Computed values

Calculations on an O atom (bonded to 2 Ga and 2 Zn; to 2 Ga and 1 Zn without the defect; 3.23 Å from the defect) at an O vacancy holding one H (charge -1; as H on metal; the missing O was bonded to 1 Ga and 3 Zn; nearest metals Ga at 1.8 Å, Zn at 2.1 Å, Zn at 2.2 Å, Zn at 2.8 Å and Zn at 3.2 Å) in amorphous Ga-Zn-O with Ga:Zn = 1:2 with HSE06 on r²SCAN geometries (remark: such values missed their lab check; a learned potential made the glass; metals trap two of the electrons, and in HSE06 such forms are almost never as stable as charge +1; the sign means little, as η is near 1) yield an electric quadrupole coupling constant C_Q of the O-17 nucleus of -2.62 MHz.